First-principles data

Crystal	Space group	Method	Result
AuBiAs6P8	Pnma	r2SCAN	mean atomic volume 23.9 Å³/atom
LaAcAl2O6	P4/mmm	HSE06	theoretical band gap 5.12 eV